| Formula | System | Theory | Remark | Relative energy with respect to AbBcA BaAcB stacking [meV per unit cell] | Distance from the top atomic plane of the lower layer to the bottom atomic plane of the upper layer [Å] | Potential step (top vacuum minus bottom vacuum) [mV] |
|---|---|---|---|---|---|---|
| bilayer of α-In2Se3-type Ga2Te3 (fourfold side down) in AbBcA AcCbA stacking | sites lettered from the bottom, anions in capitals | LDA | not checked against measurements; rough, as the gap is nearly or fully closed; a layer's own planes slip at some shifts, so it may keep its form only by symmetry | 111.82 | 4.056 | -857.9 |